GaAlO2 (No. 166) / r2SCAN / interband contribution to ε2 at 0.5 eV 12 / interband contribution to ε2 at 0.75 eV 8.5 / interband contribution to ε2 at 1 eV 7.4 / interband contribution to ε2 at 1.25 eV 7.1 / interband contribution to ε2 at 1.5 eV 7.6 / interband contribution to ε2 at 2 eV 11
La5TaN6 (C2/m) / r2SCAN / interband contribution to ε2 at 0.5 eV 16 / interband contribution to ε2 at 0.75 eV 10 / interband contribution to ε2 at 1 eV 5.0 / interband contribution to ε2 at 1.25 eV 3.6 / interband contribution to ε2 at 1.5 eV 2.3 / interband contribution to ε2 at 2 eV 3.0
Sr6Pt2Ag (No. 162) / r2SCAN / interband contribution to ε2 at 0.5 eV 38 / interband contribution to ε2 at 0.75 eV 30 / interband contribution to ε2 at 1 eV 28 / interband contribution to ε2 at 1.25 eV 21 / interband contribution to ε2 at 1.5 eV 18 / interband contribution to ε2 at 2 eV 8.6
SrPdGe2 (No. 166) / r2SCAN / interband contribution to ε2 at 3 eV 8.9 / interband contribution to ε2 at 5 eV 5.9
Mn3Al5 (No. 139) / r2SCAN / interband contribution to ε2 at 3 eV 17 / interband contribution to ε2 at 5 eV 10
Sr3Au8Al3 (No. 12) / r2SCAN / interband contribution to ε2 at 3 eV 6.7 / interband contribution to ε2 at 5 eV 4.8
PtZn8Ga2 (No. 12) / r2SCAN / interband contribution to ε2 at 0.5 eV 126 / interband contribution to ε2 at 0.75 eV 88 / interband contribution to ε2 at 1 eV 68 / interband contribution to ε2 at 1.25 eV 52 / interband contribution to ε2 at 1.5 eV 40 / interband contribution to ε2 at 2 eV 28
HfZrRu2 (P4/mmm) / r2SCAN / interband contribution to ε2 at 0.5 eV 24 / interband contribution to ε2 at 0.75 eV 38 / interband contribution to ε2 at 1 eV 27 / interband contribution to ε2 at 1.25 eV 24 / interband contribution to ε2 at 1.5 eV 22 / interband contribution to ε2 at 2 eV 23
TaSb3S8 (No. 166) / r2SCAN+rVV10 / interband contribution to ε2 at 3 eV 4.4 / interband contribution to ε2 at 5 eV 12
Y2GaSi3 (Imm2) / r2SCAN / interband contribution to ε2 at 0.5 eV 76 / interband contribution to ε2 at 0.75 eV 40 / interband contribution to ε2 at 1 eV 33 / interband contribution to ε2 at 1.25 eV 29 / interband contribution to ε2 at 1.5 eV 23 / interband contribution to ε2 at 2 eV 20
Sc2ZrNiAu2Al3 (No. 38) / r2SCAN / interband contribution to ε2 at 3 eV 12 / interband contribution to ε2 at 5 eV 8.5
Pt5AlP (No. 123) / r2SCAN / interband contribution to ε2 at 3 eV 16 / interband contribution to ε2 at 5 eV 7.0